Calculated properties

r²SCAN predicts that Y3Ir2Ge3 [Cmcm] has an elastic stiffness C11 of 215 GPa, an elastic stiffness C12 of 75.5 GPa, an elastic stiffness C13 of 85.7 GPa, an elastic stiffness C22 of 185 GPa, an elastic stiffness C23 of 69.9 GPa and an elastic stiffness C33 of 180 GPa.
r2SCAN+rVV10 predicts that Ba5PuS6 (barium plutonium sulfide) [C2/m, no. 12] has a d_NN(Pu–S) of 2.95 Å and a d_NN(Ba–S) of 3.13 Å.
HSE gives Tl2MnBr5 (thallium manganese bromide) [Cm, no. 8] a calculated band gap of 1.18 eV.
r2SCAN+U+rVV10 predicts that Sn2VBr6 [P21/c] has a conduction-band effective mass of 0.72 mₑ.
r2SCAN+U predicts that Co6OF11 [P1, no. 1] has a saturation magnetization of 0.056 T.
r²SCAN predicts that intermetallic SrPd4In [F-43m, no. 216] has an average atomic basin volume of strontium from Bader analysis of 16.5 Å3, an average atomic basin volume of palladium from Bader analysis of 18.9 Å3 and an average atomic basin volume of indium from Bader analysis of 20.9 Å3.
r²SCAN gives Mg11Pd4Pt9 [Cmmm] an enthalpy of formation of -0.78 eV atom⁻¹.
r2SCAN+U gives LiBiNiF6 [P42nm] a d_NN(Ni–F) of 2.01 Å, a d_NN(Li–F) of 2.04 Å and a d_NN(Bi–F) of 2.25 Å.
r²SCAN gives intermetallic Zn3Ga2Al3 [Immm, no. 71] a calculated band gap of 0.00 eV.
r²SCAN gives intermetallic TaW7 [Im-3m, no. 229] an interband ε_2 at 3 eV of 20 and an interband ε_2 at 5 eV of 20.
r²SCAN gives intermetallic Pd8Cu2Ga [C2/m, no. 12] a V_zz(Cu) of -0.73 ×10²¹ V/m², an EFG asymmetry (Cu) of 0.44, an unsigned quadrupole coupling constant (QCC) of Cu of 3.86 MHz, a frequency of the uppermost Cu NQR line of 1.99 MHz, a V_zz(Ga) of 1.57 ×10²¹ V/m² and an EFG asymmetry (Ga) of 0.53.
r²SCAN predicts that tungsten diphosphide (WP2) [C2/m, no. 12] has a Fermi-level density of states of 0.25 per eV per atom.